DFT results

Compound	Space group	Method	Compression modulus [GPa]
TlLaSeTe	No. 160	PBEsol	35
TiRu6Al5	Cmmm	PBEsol	223
LaHO2	No. 11	r2SCAN	93
GaIn4Te3Se2	No. 160	PBEsol	50
NiCu2GeO5	No. 12	PET-OMat-S (machine-learned potential)	107
Cu3Na3P2Se2S6	No. 1	PET-OMat-S+D3(BJ) (machine-learned potential)	42
NiFe3B2	No. 42	PET-OMat-S (machine-learned potential)	224
HgBa2Sb2	No. 36	PBEsol	33
Rh2WMg	No. 123	PBEsol	180
NiPdCo2Ge8	No. 5	PET-OMat-S (machine-learned potential)	116
Al2Y6O	No. 225	HSE06	65
Ga3Ir3Ti2HfCa3	No. 44	PBEsol	133
Sb2Te5	No. 12	r²SCAN+D3(BJ)	10
RuCo4Ni3	Pmm2	PBEsol	244
MnSc3S4	No. 221	r2SCAN	101
Al3Ru5Ti2	No. 10	PET-OMat-S (machine-learned potential)	199